Calculated properties

Formula; Space group; Functional; Computed band gap with spin-orbit coupling [eV]; Density [g/cm³]; Energy above competing phases [meV/atom]
triclinic Ag16Hg8PdGe8S31; P1, triclinic; r2SCANh; 1.81; 5.68; 22